At the r2SCAN level, the point defect Bi(Cu) in CuNi2TeO6 (space group R3) (1 in every 4 substituted) (remark: doubtful: the cells may differ in a second way, such as a distortion that only some of them made, so their differences needn't come from the stated change) shows a density of states within about 0.4 eV of the Fermi energy of 0.109 states/eV per atom.

At the optB86b-vdW level, hafnium molybdenum germanide (Hf2MoGe2) (space group P4/mbm) shows a density of states within about 0.4 eV of the Fermi energy of 0.342 states/eV per atom.

At the r²SCAN+SOC level, the point defect Ga(Si) (site 2 of 2) in Ti10Ge3Si3 (space group Amm2) (1 in every 6 substituted) shows a density of states within about 0.4 eV of the Fermi energy of 0.648 states/eV per atom.

At the WC level, the point defect Zn(Pt) in CaF2-type platinum dialuminide (25% Zn doping) shows a density of states within about 0.4 eV of the Fermi energy of 0.353 states/eV per atom.

According to PBEsol, Nb4MnFe3 (space group Im-3m) has a density of states within about 0.4 eV of the Fermi energy of 0.897 states/eV per atom, a near-E_F spin polarization of 45.47 %, a maximum spin magnetic moment on a single atom of 1.145 Bohr magnetons and a ΔH_mix relative to NbMn (Pm-3m) and NbFe (Pm-3m) of 6.702 meV atom⁻¹.

According to HSE06, Zr3PtNiAuZn3 (space group P3) has a density of states within about 0.4 eV of the Fermi energy of 0.476 states/eV per atom.

At the HISS level, Sr3Ag8In3 (space group C2/m) shows a density of states within about 0.4 eV of the Fermi energy of 0.392 states/eV per atom.

At the MS-PBEl level, intermetallic NbAu2 (space group P6/mmm) shows a density of states within about 0.4 eV of the Fermi energy of 0.349 states/eV per atom.

According to r²SCAN-L, Sn7C (space group P-43m) has a density of states within about 0.4 eV of the Fermi energy of 0.357 states/eV per atom and a ΔE_mix vs. Fd-3m Sn and Fd-3m C of 387.0 meV atom⁻¹.

According to optB88-vdW, P substituting for N in CrMo2CN2 (space group P-6m2) (1 in 8) (remark: doubtful) has a density of states within about 0.4 eV of the Fermi energy of 0.491 states/eV per atom, a near-E_F spin polarization of -3.15 %, a net spin magnetization integrated over the cell of 0.482 Bohr magnetons and a maximum spin magnetic moment on a single atom of 2.108 Bohr magnetons.

According to r²SCAN+rVV10, the point defect Al(Sn) (site 1 of 3) in intermetallic Fe5Sn7 (space group I4mm) (1 in every 21 substituted) has a density of states within about 0.4 eV of the Fermi energy of 0.515 states/eV per atom, a near-E_F spin polarization of -16.71 %, a net spin magnetization integrated over the cell of 34.2 Bohr magnetons and a maximum spin magnetic moment on a single atom of 2.595 Bohr magnetons.

According to r²SCAN+D3(BJ)-ATM, the neutral point defect Vac(Ir) (site 3 of 3) in intermetallic TiIr5 (space group Cmmm) (36-site supercell) has a density of states within about 0.4 eV of the Fermi energy of 0.781 states/eV per atom.

At the LDA level, La8As3Se5 (space group R-3m) shows a density of states within about 0.4 eV of the Fermi energy of 0.423 states/eV per atom.

According to WC, the point defect In(Ga) (next to 6 Ga, 6 Pd and 1 Pt) in intermetallic PtPd3Ga4 (space group R3) (1 in every 16 substituted) has a density of states within about 0.4 eV of the Fermi energy of 0.269 states/eV per atom.

At the AM05 level, the point defect Be(Pd) in 1T-palladium ditelluride (1 in every 9 substituted) shows a density of states within about 0.4 eV of the Fermi energy of 0.474 states/eV per atom.

At the HSE06 level, Tl8Al (space group C2/m) shows a density of states within about 0.4 eV of the Fermi energy of 0.416 states/eV per atom.

According to PBEsol, the point defect C(N) (site 3 of 3) in Ga8N3P3Sb2 (space group P1) (1 in every 6 substituted) has a density of states within about 0.4 eV of the Fermi energy of 0.086 states/eV per atom.

At the PBEsol level, a neutral Cu interstitial in CuZnCr4S8 (space group I-4m2) (28-atom cell) shows a density of states within about 0.4 eV of the Fermi energy of 0.274 states/eV per atom, a near-E_F spin polarization of 76.15 %, a net spin magnetization integrated over the cell of 22.95 Bohr magnetons and a maximum spin magnetic moment on a single atom of 2.647 Bohr magnetons.

At the PBEsol level, the neutral point defect Ag(Pd) in palladium silver selenide (Pd2AgSe4) (space group Fd-3m) (56-site supercell) shows a density of states within about 0.4 eV of the Fermi energy of 0.497 states/eV per atom.

According to PBEsol, the neutral point defect Vac(Se) (next to 4 Ni) in nickel gallium selenide (Ni5GaSe8) (space group I-4m2) (28-site supercell) has a density of states within about 0.4 eV of the Fermi energy of 0.625 states/eV per atom.

According to HSE06, titanium aluminum carbide 312 MAX phase has a density of states within about 0.4 eV of the Fermi energy of 0.236 states/eV per atom.

At the PBEsol level, SnSi5C2Ge4 (space group P3m1) shows a density of states within about 0.4 eV of the Fermi energy of 0.105 states/eV per atom.

At the r²SCAN+SOC level, the neutral point defect In(Zn) in intermetallic CaZnIn (space group Pnma) (24-site supercell) shows a density of states within about 0.4 eV of the Fermi energy of 0.364 states/eV per atom.

According to PBEsol, the point defect Ag(Sb) in famatinite (Cu3SbS4) (1 in every 4 substituted) has a density of states within about 0.4 eV of the Fermi energy of 0.449 states/eV per atom.